DFT results

compound, system, functional, remark, energy (enthalpy) relative to AbbA BccB stacking [meV per unit cell], interlayer spacing between the facing atomic planes [Å], electrostatic potential step (vacuum above minus below) [mV]
parallel bilayer of GaS with its upper layer shifted 1/6 of the cell's long diagonal from AbbA AbbA stacking, "under a vertical pressure of 8 GPa, sites lettered from the bottom, anions in capitals, AbbA BccB is at 1/3", r2SCAN+rVV10, not checked against measurements, 209.17, 2.844, -10.3